First-principles data

At the MS1 level, tetragonal O4PbZr (I-4m2) (remark: doubtful: the cell and its end members may not have kept one structure) shows an energy of mixing from PbO2 and ZrO2 in the I41/amd structure of 25.02 meV/atom.